LDA run on Ni4In [Imma, no. 74] (remark: doubtful: it includes the strain energy of another functional's geometry) finished: energy of formation = 0.03 eV/atom